AFQMC on the volume (with the RPA's size correction and r²SCAN+rVV10's curve) predicts that cubic Ca3SbP in Pm-3m, no. 221 has an AFQMC equilibrium volume of 30.93 Å^3/atom and an AFQMC bulk modulus of 41 GPa.